Formula & System & Theory & Remark & Result \\
\hline
the reaction AlClI* → AlI* + Cl* on Al/Sc-terminated Al3Sc(111) & - & rev-vdW-DF2 & - & Al-Cl distance in the transition state (breaking bond) 3.12 Å; magnitude of the transition state's imaginary frequency (rigid slab) 66 cm-1; net Bader charge on the adsorbate in the transition state -0.77 e; zero-point correction to the forward barrier -0.01 eV \\
AlCl3* dissociation to AlCl2* + Cl* at the (111) surface of copper & - & rev-vdW-DF2 & - & Al-Cl distance in the transition state (breaking bond) 3.66 Å; magnitude of the transition state's imaginary frequency (rigid slab) 23 cm-1; net Bader charge on the adsorbate in the transition state -0.19 e; zero-point correction to the forward barrier -0.01 eV \\
step Al(Me-amd)Cl2_ads → Al(Me-amd)Cl_ads + Cl_ads over Al/Rh-terminated RhAl(110) & Me-amd: N,N'-dimethylacetamidinate & rev-vdW-DF2 & - & Al-Cl distance in the transition state (breaking bond) 2.97 Å; magnitude of the transition state's imaginary frequency (rigid slab) 42 cm-1; net Bader charge on the adsorbate in the transition state -0.27 e; zero-point correction to the forward barrier -0.02 eV \\
splitting of chemisorbed Al(CH3)Cl2 into adsorbed Al(CH3)Cl and a chlorine adatom on Al-terminated RuAl(100) & - & rev-vdW-DF2 & - & Al-Cl distance in the transition state (breaking bond) 3.89 Å; magnitude of the transition state's imaginary frequency (rigid slab) 14 cm-1; net Bader charge on the adsorbate in the transition state -0.50 e; zero-point correction to the forward barrier -0.02 eV \\
the reaction AlCl2* → AlCl* + Cl* on Mo(321) & - & rev-vdW-DF2 & - & Al-Cl distance in the transition state (breaking bond) 2.46 Å; magnitude of the transition state's imaginary frequency (rigid slab) 37 cm-1; net Bader charge on the adsorbate in the transition state -0.28 e; zero-point correction to the forward barrier -0.01 eV \\
dissociation of adsorbed AlCl3F into adsorbed AlCl2F and Cl on the Al/Ir-terminated IrAl(110) surface & - & rev-vdW-DF2 & - & Al-Cl distance in the transition state (breaking bond) 2.47 Å; magnitude of the transition state's imaginary frequency (rigid slab) 53 cm-1; net Bader charge on the adsorbate in the transition state -0.57 e; zero-point correction to the forward barrier -0.03 eV \\
Cl transfer from Al(Me-amd)Cl* to the Al/Ni-terminated NiAl(110) surface to give Al(Me-amd)* and Cl* & Me-amd: N,N'-dimethylacetamidinate & rev-vdW-DF2 & - & Al-Cl distance in the transition state (breaking bond) 3.23 Å; magnitude of the transition state's imaginary frequency (rigid slab) 32 cm-1; net Bader charge on the adsorbate in the transition state 0.21 e; zero-point correction to the forward barrier -0.03 eV \\
AlCl3* dissociation to AlCl2* + Cl* at the (111) surface of rhodium & - & rev-vdW-DF2 & - & Al-Cl distance in the transition state (breaking bond) 2.50 Å; magnitude of the transition state's imaginary frequency (rigid slab) 69 cm-1; net Bader charge on the adsorbate in the transition state 0.22 e; zero-point correction to the forward barrier -0.01 eV \\
reaction Al(dmap)Cl* → Al(dmap)* + Cl* on Al-terminated θ-CuAl2(001) & dmap: 1-dimethylamino-2-propoxide & rev-vdW-DF2 & the surface itself rearranges; an earlier saddle may be higher & Al-Cl distance in the transition state (breaking bond) 3.93 Å; magnitude of the transition state's imaginary frequency (rigid slab) 60 cm-1; zero-point correction to the forward barrier -0.01 eV \\
transfer of a single chlorine atom from adsorbed Al(CH3CH(CH3)O)Cl2 to the aluminum-terminated Al3Ti(110) surface leaving adsorbed Al(CH3CH(CH3)O)Cl & - & rev-vdW-DF2 & - & Al-Cl distance in the transition state (breaking bond) 3.18 Å; magnitude of the transition state's imaginary frequency (rigid slab) 62 cm-1; net Bader charge on the adsorbate in the transition state -1.43 e; zero-point correction to the forward barrier -0.01 eV \\
splitting of chemisorbed AlH(CH3)Cl into adsorbed AlH(CH3) and a chlorine adatom on Al-terminated Al3Ta(110) & - & rev-vdW-DF2 & - & Al-Cl distance in the transition state (breaking bond) 3.29 Å; magnitude of the transition state's imaginary frequency (rigid slab) 49 cm-1; net Bader charge on the adsorbate in the transition state -1.09 e; zero-point correction to the forward barrier -0.01 eV \\
the reaction Al(CH3)3Cl* → Al(CH3)3* + Cl* on W(110) & - & rev-vdW-DF2 & the barrier may be far too high, as the path may not begin at the reactant's lowest pose; further bonds break past the saddle & Al-Cl distance in the transition state (breaking bond) 3.21 Å; magnitude of the transition state's imaginary frequency (rigid slab) 58 cm-1; net Bader charge on the adsorbate in the transition state -0.66 e; zero-point correction to the forward barrier -0.01 eV \\
dissociation of adsorbed AlH3Cl into adsorbed AlH3 and Cl on the Al/Co-terminated CoAl(110) surface & - & rev-vdW-DF2 & - & Al-Cl distance in the transition state (breaking bond) 2.61 Å; magnitude of the transition state's imaginary frequency (rigid slab) 85 cm-1; net Bader charge on the adsorbate in the transition state -0.25 e; zero-point correction to the forward barrier -0.02 eV \\
elementary step AlClI2* → AlI2* + Cl* on the Al-terminated (110) surface of γ-TiAl & - & rev-vdW-DF2 & - & Al-Cl distance in the transition state (breaking bond) 3.19 Å; magnitude of the transition state's imaginary frequency (rigid slab) 53 cm-1; net Bader charge on the adsorbate in the transition state -1.50 e; zero-point correction to the forward barrier -0.01 eV \\